| compound | symmetry | functional | result |
|---|---|---|---|
| Ca3Al4Si6 | P-3m1 | r²SCAN | rigidity modulus 43.7 GPa; Young's modulus of elasticity 107 GPa; Poisson's ratio (μ) 0.23; density 2.41 g/cc; K 63.2 GPa; A^U 0.42 |
| T′-neodymium copper oxide | - | r²SCAN | conduction-band effective mass 0.81 mₑ |
| ScTi3Pd12 | P4/mmm | r²SCAN | rigidity modulus 92.3 GPa; Young's modulus of elasticity 238 GPa; Poisson's ratio (μ) 0.29; density 10.2 g/cc; K 188 GPa; A^U 0.33 |
| Y3HfAs4 | Cmmm | r²SCAN | formation energy from the elements -1.64 eV per atom |